Calculated properties

Calculations on a nitrogen dangling bond with two Si neighbours and one Ga neighbour plus an added F atom, near the interface of Si$_3$N$_4$ grown on the polar faces of GaN (1.1 Å into the amorphous Si3N4 from interface 1, the Ga face, (0001), of GaN against Si3N4) with TASK (remark: one site in one model; shallow levels aren't counted; a lower structure may be missing; the passivant doesn't stay bonded at the defect; the defect moves or rebonds away from this site) yield a stable charge with the Fermi level at the VBM of GaN of -1 e and a stable charge with the Fermi level at the CBM of GaN of -2 e.